Compound & Symmetry & Functional & Remark & Bulk modulus [GPa] \\
\hline
NbTa$_2$V$_3$C$_6$ & P$\bar{6}$, No. 174 & PET-OMAD-S (machine-learned potential) & - & 258 \\
ordered Mg$_{0.4}$Cd$_{0.2}$Zn$_{0.4}$O & R3m, No. 160 & SevenNet-0 (machine-learned potential) & - & 112 \\
FeBi$_2$ScO$_6$ & R3, No. 146 & CHGNet 0.3.0 (machine-learned potential) & not the ground state & 85 \\
K3NaAu8 & P3m1 & PET-MAD-S 1.6 (machine-learned potential) & - & 63 \\
ordered AgAsS$_{1.5}$TeSe$_{0.5}$ & Cm, No. 8 & PET-OMat-S (machine-learned potential) & - & 11 \\
Nb$_3$TiC$_4$ & Pm$\bar{3}$m, No. 221 & r²SCAN & - & 302 \\
AlInGa2Zn2O8 & C2/m & r²SCAN+D4 & - & 188 \\
Zn$_2$MgBe$_2$O$_5$ & Cm, No. 8 & MACE-MPA-0+D3(BJ) (machine-learned potential) & - & 144 \\
NbVCN & P3m1, No. 156 & PET-OMat-S (machine-learned potential) & - & 290 \\
NiCoFe$_2$ & P4/mmm, No. 123 & MACE-MPA-0 (machine-learned potential) & - & 181 \\
VAlC$_2$ & P3m1, No. 156 & GGA-PBE & - & 163 \\
ordered Cd$_{0.6}$Zn$_{0.4}$Se$_{0.8}$Te$_{0.2}$ & Cm, No. 8 & Stillinger-Weber (force field) & - & 58 \\
Pt$_3$PdGe$_4$ & Pm, No. 6 & SevenNet-0 (machine-learned potential) & - & 125 \\
ordered BiSbSe$_{1.5}$Te$_{1.5}$ & Pm, No. 6 & PET-MAD-S 1.6+D3(BJ) (machine-learned potential) & - & 31 \\
ordered Mg$_{0.5}$Zn$_{0.5}$Sn$_2$O$_5$ & Amm2, No. 38 & MACE-MPA-0 (machine-learned potential) & - & 136 \\
ordered Al$_{0.5}$Ga$_{0.5}$VSe$_4$ & C2, No. 5 & PET-MAD-S 1.6 (machine-learned potential) & - & 17 \\
ordered Hf$_{0.5}$Ti$_{0.5}$Si$_2$ & Amm2, No. 38 & PET-MAD-S 1.6 (machine-learned potential) & - & 130 \\
InSc$_3$La$_4$O$_{12}$ & P$\bar{1}$, No. 2 & MACE-MPA-0+D3(BJ) (machine-learned potential) & - & 159 \\
EuSrGe$_4$ & I$\bar{4}$m2, No. 119 & PET-OMat-S (machine-learned potential) & - & 44 \\
InAl$_2$ScO$_6$ & R3, No. 146 & GGA-PBEsol & - & 205 \\
LaSnPb2 & P4/mmm & r²SCAN & - & 54 \\
ordered Mg$_{0.5}$Cd$_{0.5}$Cl$_2$ & C2/m, No. 12 & PET-OMAD-S+D3(BJ) (machine-learned potential) & - & 25 \\
CsCl-type AuMg & - & SevenNet-l3i5 (machine-learned potential) & - & 85 \\
ordered Hf$_{0.5}$Zr$_{0.5}$Ge$_{0.5}$Si$_{0.5}$O$_4$ & I$\bar{4}$, No. 82 & MACE-MPA-0 (machine-learned potential) & - & 216 \\